PBE run on GaAlO3 in R-3, Pb substituting for Ga, 1 in 8 finished: net spin magnetic moment per cell = 0.924 μ_B, largest single-site spin moment (m_max) = 0.242 μ_B